Simulation summary

alpha-Al2O3 (R-3c), nearest-neighbor Ca_Al–Si_Al pair, charge -1, spin 1/2, about C1 symmetry, nucleus: Al with 6 O at 1.83 to 2.02 Å, 3.43 Å from the atom with the most spin by PBEsol on HSE06 geometries (remark: this charge is never the stable one; the isotropic part lacks core polarization) → ²⁷Al isotropic hyperfine coupling constant 41.2 MHz, axial part b of the aluminum-27 hyperfine interaction (A∥ = A_iso + 2b) 1.54 MHz
wurtzite AlN (P63mc), Mg on Al's site next to Zn on Al's site, charge 0, spin 1, about Cs symmetry, nucleus: Al with 4 N at 1.88 to 1.89 Å, 1.88 Å from the atom with the most spin, mean of 2 alike by DD-PBE0 on HSE06 geometries (remark: the isotropic part lacks core polarization) → ²⁷Al isotropic hyperfine coupling constant -12.5 MHz, axial part b of the aluminum-27 hyperfine interaction (A∥ = A_iso + 2b) 0.54 MHz